Calculated properties

DFT-PBEsol run on NaHgSbTe4 in #82 finished: min. optical phonon freq. at Γ (imag. as negative) = 18.40 cm^-1
DFT-HSE06 run on ordered Sn0.3Si0.7 in #160 (remark: doubtful) finished: calculated direct band gap = 0.402 eV
BEEF-vdW run on NiNbTe in #156 finished: calculated energy gap = 0.00 eV
RS-DDH run on YAgSSe in #166 finished: calculated direct band gap = 2.518 eV
r2SCAN+rVV10 run on MoCo2B2 in I4/mmm, on the lattice of NbCo2B2 finished: density of states N(E) averaged over approximately E_F ± 0.2 eV = 0.576 states/eV per atom
DFT-PBEsol run on Ca3Fe2PbO9 in #164 finished: ΔE_f = -1.88 eV/atom
MACE-MPA-0 (machine-learned potential) run on LuRhPt in #74 finished: cell volume per atom = 18.1 A^3/atom
DFT-PBEsol run on Hf3TiRh4As4 in #215 finished: harmonic average of the effective mass of holes over crystal directions = 0.345 mₑ, polycrystalline shear modulus in the Voigt-Reuss-Hill approximation = 60.67 GPa, polycrystalline Young's modulus (Hill) = 162.4 GPa, highest phonon frequency at q = 0 for the cell used in the calculation = 258.7 cm^-1, ΔH_mix relative to TiRhAs (F-43m) and HfRhAs (F-43m) = 6.056 meV/atom, isotropic Poisson ratio (VRH) = 0.339